| Formula | Symmetry | System | Functional | Remark | Result | lab value |
|---|---|---|---|---|---|---|
| tetragonal TiZnMg2 | P4/mmm, no. 123 | - | optB86b-vdW | - | density of states within about 0.2 eV of the Fermi energy 0.900 states/eV per atom; average v_F 3.069 10⁵ m/s | - |
| cubic Mo6SnPb | Pm-3, no. 200 | - | PBEsol | - | density of states within about 0.2 eV of the Fermi energy 0.595 states/eV per atom | - |
| CuTlTe2 | I-42d | +3.38% shear strain between [100] and [001] | r2SCAN | - | density of states within about 0.2 eV of the Fermi energy 0.090 states/eV per atom; strain energy per atom 2.798 meV per atom; shearing stress (τ) 0.841 GPa | - |
| trigonal VMoSi3C5 | P3m1, no. 156 | - | HSE06 | - | density of states within about 0.2 eV of the Fermi energy 0.191 states/eV per atom | - |
| monoclinic Fe4Pt3Mn | C2/m, no. 12 | - | r2SCAN | - | density of states within about 0.2 eV of the Fermi energy 0.712 states/eV per atom; spin polarization near E_F -56.72 %; maximum spin magnetic moment on a single atom 3.774 Bohr magnetons | - |
| AuPd4In | Cmmm | - | PBEsol | - | density of states within about 0.2 eV of the Fermi energy 0.463 states/eV per atom; Hill shear modulus 51.12 GPa; E_VRH 139.9 GPa; Voigt-Reuss-Hill Poisson ratio ν_VRH 0.369; aggregate compressional wave velocity V_P 4.345 km s⁻¹; transverse sound velocity v_t of the polycrystalline aggregate 1.982 km s⁻¹ | - |
| trigonal TiPt2Se3Te3 | P31m, no. 157 | +2.4% biaxial strain in the (0001) plane | r²SCAN+D3(BJ) | - | density of states within about 0.2 eV of the Fermi energy 0.159 states/eV per atom; strain energy per atom 8.067 meV per atom; average in-plane stress (tensile positive) 2.149 GPa | - |
| cubic TaZn7 | Fm-3m, no. 225 | - | HSEsol | - | density of states within about 0.2 eV of the Fermi energy 0.177 states/eV per atom | - |
| MnNi7 | Fm-3m | - | HSE06 | - | density of states within about 0.2 eV of the Fermi energy 0.359 states/eV per atom; spin polarization near E_F -30.11 %; maximum spin magnetic moment on a single atom 3.923 Bohr magnetons | - |
| tetragonal SrMnAs | P4/nmm, no. 129 | at 4.5 GPa | r2SCAN | doubtful: the cell isn't fully relaxed | density of states within about 0.2 eV of the Fermi energy 0.757 states/eV per atom; spin polarization near E_F 20.84 %; maximum spin magnetic moment on a single atom 3.178 Bohr magnetons | - |
| orthorhombic TiC | Cmmm, no. 65 | - | GW (G0W0@PBEsol) | - | density of states within about 0.2 eV of the Fermi energy 0.255 states/eV per atom; average v_F 5.337 10⁵ m/s | - |
| monoclinic Mo5Rh3Ni2 | Cm, no. 8 | at 10 GPa | HSE06 | - | density of states within about 0.2 eV of the Fermi energy 0.608 states/eV per atom | - |
| cubic MoCr4In | F-43m, no. 216 | - | HSEsol | - | density of states within about 0.2 eV of the Fermi energy 0.411 states/eV per atom; Hill shear modulus 109.3 GPa; E_VRH 287.6 GPa; elastic modulus C11 378.3 GPa; elastic modulus C12 199.8 GPa; elastic modulus C44 125.2 GPa | - |
| tetragonal TiMnAu4Zn2 | P4/mmm, no. 123 | - | mBEEF | - | density of states within about 0.2 eV of the Fermi energy 0.497 states/eV per atom; spin polarization near E_F -1.30 %; maximum spin magnetic moment on a single atom 4.228 Bohr magnetons | - |
| Sb | Pm-3m | - | PBEsol | - | density of states within about 0.2 eV of the Fermi energy 0.499 states/eV per atom; average v_F 15.82 10⁵ m/s | - |
| orthorhombic Ti4C3O | Cmmm, no. 65 | - | AM05 | - | density of states within about 0.2 eV of the Fermi energy 0.321 states/eV per atom | - |
| tetragonal Mg3Au4Al | I4/mmm, no. 139 | - | LDA | - | density of states within about 0.2 eV of the Fermi energy 0.249 states/eV per atom | - |
| tetragonal Y5LiIn4 | P4/mmm, no. 123 | - | r2SCAN | - | density of states within about 0.2 eV of the Fermi energy 0.638 states/eV per atom | - |
| rhombohedral Sc2SbS | R-3m, no. 166 | - | BLYP | - | density of states within about 0.2 eV of the Fermi energy 0.513 states/eV per atom; average v_F 4.306 10⁵ m/s | - |
| MoNi4 | R-3m | on the lattice of MoPd4 | PBEsol | - | density of states within about 0.2 eV of the Fermi energy 1.913 states/eV per atom; spin polarization near E_F -59.80 %; Hill shear modulus 17.70 GPa; E_VRH 44.52 GPa; elastic modulus C11 78.31 GPa; elastic modulus C12 62.50 GPa | Ni0.8Mo0.2 (alloy, Fm-3m): Young's modulus 189 GPa (film, electrodeposited, 29 wt% Mo, about 6 nm grains, nanoindentation) |
| CuGa2Te4 | P-42m | - | rMS-RPBEl | - | density of states within about 0.2 eV of the Fermi energy 0.500 states/eV per atom; energy difference ΔE with respect to the Fmm2 phase 3.79 meV per atom | - |
| cubic AlNb2Mo | Fm-3m, no. 225 | - | rSCAN | - | density of states within about 0.2 eV of the Fermi energy 1.048 states/eV per atom; average v_F 3.040 10⁵ m/s | - |
| CuClI | P-1 | - | OFR2 | - | density of states within about 0.2 eV of the Fermi energy 0.586 states/eV per atom | - |
| cubic Pt3Si | Pm-3m, no. 221 | - | rev-vdW-DF2 | - | density of states within about 0.2 eV of the Fermi energy 0.375 states/eV per atom; average v_F 3.184 10⁵ m/s; Hill shear modulus 62.23 GPa; E_VRH 171.8 GPa; elastic modulus C11 309.2 GPa; elastic modulus C12 205.1 GPa | - |
| tetragonal Ti4N5 | I4/m, no. 87 | +5.4% shear strain between [110] and [001] | MVS | - | density of states within about 0.2 eV of the Fermi energy 0.232 states/eV per atom | - |
| orthorhombic Nb5W | Cmmm, no. 65 | - | PBEsol | - | density of states within about 0.2 eV of the Fermi energy 1.219 states/eV per atom | - |
| monoclinic Y4Co4InGa | C2, no. 5 | no spin | rMS-RPBEl | - | density of states within about 0.2 eV of the Fermi energy 0.879 states/eV per atom | - |
| ScSb | P63/mmc | - | PBEsol | - | density of states within about 0.2 eV of the Fermi energy 0.245 states/eV per atom; average v_F 5.062 10⁵ m/s; Hill shear modulus 39.88 GPa; E_VRH 100.9 GPa; elastic modulus C11 101.4 GPa; elastic modulus C12 48.57 GPa | - |
| hexagonal Ni6In2BiSb | P-6m2, no. 187 | - | revTPSS | - | density of states within about 0.2 eV of the Fermi energy 0.603 states/eV per atom | - |
| orthorhombic Sr2Pd2Al | Fdd2, no. 43 | +2% biaxial strain in the (001) plane, other dimensions held | PBEsol | - | density of states within about 0.2 eV of the Fermi energy 0.541 states/eV per atom; strain energy per atom 6.899 meV per atom; average in-plane stress (tensile positive) 2.478 GPa | - |
| orthorhombic Y2Cu2Ga | Cmmm, no. 65 | - | r2SCAN | - | density of states within about 0.2 eV of the Fermi energy 0.590 states/eV per atom | - |
| Ca2MgNi4Ga3 | P-4m2 | on the lattice of Ca2MgNi4Al3 | r²SCAN-L | - | density of states within about 0.2 eV of the Fermi energy 0.605 states/eV per atom | - |